pristine RuAl(110), ordered monolayer of the alkyne C10H18 (R-C≡CH → RCC* + ½ H2, R = octyl), 3.19 molecules per nm², 2 per cell by rev-vdW-DF2 (remark: not checked against measurements; r2SCAN+rVV10's magnetism here may be an artefact) -> energy change per molecule on reaction of the gas with the uncoated surface (negative if energy is released) -2.69 eV, area-normalised energy of reaction between the uncoated substrate and the vapour (negative when exothermic) -8.6 eV/nm², surface work function prior to functionalisation 4.96 eV
pristine anatase TiO2(101), ordered monolayer of the carboxylic acid C12H22O2 (R-COOH → RCOO* + H*, R = undec-10-enyl, H* on a surface anion), 3.45 molecules per nm², 2 per cell by r2SCAN+rVV10 on rev-vdW-DF2 geometries (remark: not checked against measurements) -> energy change per molecule on reaction of the gas with the uncoated surface (negative if energy is released) -2.23 eV
ZrO2(001) (monoclinic, clean surface), ordered monolayer of the thiol C6H6S (R-SH → RS* + H*, R = phenyl, H* on a surface anion), 2.48 molecules per nm², 2 per cell by rev-vdW-DF2 (remark: not checked against measurements; the surface may rebuild to a lower form) -> energy change per molecule on reaction of the gas with the uncoated surface (negative if energy is released) -1.75 eV, area-normalised energy of reaction between the uncoated substrate and the vapour (negative when exothermic) -4.4 eV/nm²
clean Ta(110), ordered monolayer of the alkyne C8H6 (R-C≡CH → RCC* + ½ H2, R = phenyl), 3.72 molecules per nm², 2 per cell by BEEF-vdW on rev-vdW-DF2 geometries (remark: not checked against measurements) -> energy change per molecule on reaction of the gas with the uncoated surface (negative if energy is released) -3.79 eV, surface work function prior to functionalisation 5.01 eV
hydroxylated rutile SnO2(110), with 4.7 terminal OH and 4.7 bridging OH per nm², ordered monolayer of the silanetriol C8H20O3Si (O-H* + R-Si(OH)3 → O-Si(OH)2R* + H2O, R = octyl), 4.66 molecules per nm², 2 per cell by optB88-vdW on rev-vdW-DF2 geometries (remark: not checked against measurements; sensitive to the slab's thickness; the silanes aren't cross-linked) -> energy change per molecule on reaction of the gas with the uncoated surface (negative if energy is released) -1.14 eV
pristine NiAl(110), ordered monolayer of the alkyne C20H38 (R-C≡CH → RCC* + ½ H2, R = octadecyl), 4.33 molecules per nm², 1 per cell by optB88-vdW on rev-vdW-DF2 geometries (remark: not checked against measurements) -> energy change per molecule on reaction of the gas with the uncoated surface (negative if energy is released) -3.20 eV
clean Ag(111), ordered monolayer of the sulfonic acid C10H5F17O3S (R-SO3H → RSO3* + ½ H2, R = 1H,1H,2H,2H-perfluorodecyl), 2.78 molecules per nm², 1 per cell by rev-vdW-DF2 (remark: not checked against measurements) -> energy change per molecule on reaction of the gas with the uncoated surface (negative if energy is released) -1.48 eV, area-normalised energy of reaction between the uncoated substrate and the vapour (negative when exothermic) -4.1 eV/nm², surface work function prior to functionalisation 4.77 eV
clean Rh(111), ordered monolayer of the carboxylic acid C12H24O2 (R-COOH → RCOO* + ½ H2, R = undecyl), 5.36 molecules per nm², 1 per cell by rev-vdW-DF2 (remark: not checked against measurements) -> energy change per molecule on reaction of the gas with the uncoated surface (negative if energy is released) -1.65 eV, area-normalised energy of reaction between the uncoated substrate and the vapour (negative when exothermic) -8.9 eV/nm², surface work function prior to functionalisation 5.46 eV
clean β-Ga2O3 (010) surface, ordered monolayer of C6H6O (R-OH → RO* + H*, R = phenyl, H* on a surface anion), 2.91 molecules per nm², 2 per cell by optB88-vdW on rev-vdW-DF2 geometries (remark: not checked against measurements; the uncoated surface has a lower, rebuilt form) -> energy change per molecule on reaction of the gas with the uncoated surface (negative if energy is released) -2.43 eV
clean alpha-Al2O3 (1-102), ordered monolayer of the alcohol C4H10O (R-OH → RO* + H*, R = butyl, H* on a surface anion), 2.74 molecules per nm², 2 per cell by optB88-vdW on rev-vdW-DF2 geometries (remark: not checked against measurements; protons moved, so the layer isn't quite the equation's product) -> energy change per molecule on reaction of the gas with the uncoated surface (negative if energy is released) -2.30 eV
clean h-La2O3(0001) surface, ordered monolayer of the phosphonic acid C8H19O3P (R-PO(OH)2 → RPO3H* + H*, R = octyl, H* on a surface anion), 4.99 molecules per nm², 2 per cell by rev-vdW-DF2 (remark: not checked against measurements; protons moved, so the layer isn't quite the equation's product; includes a rearrangement of the surface) -> energy change per molecule on reaction of the gas with the uncoated surface (negative if energy is released) -2.99 eV, area-normalised energy of reaction between the uncoated substrate and the vapour (negative when exothermic) -14.9 eV/nm²
bare WC(0001), ending in W, ordered monolayer of the amine C4H11N (R-NH2 → RNH2*, R = butyl), 4.55 molecules per nm², 1 per cell by BEEF-vdW on rev-vdW-DF2 geometries (remark: not checked against measurements) -> energy change per molecule on reaction of the gas with the uncoated surface (negative if energy is released) -1.05 eV, surface work function prior to functionalisation 5.09 eV